DFT results

Within DFT-PBEsol, NbMo2 in P4/mmm is found to have a bulk elastic modulus of 247 GPa.
Mo4PdSi5 in P4/mmm was studied in DFT-PBEsol, where its bulk elastic modulus equals 212 GPa.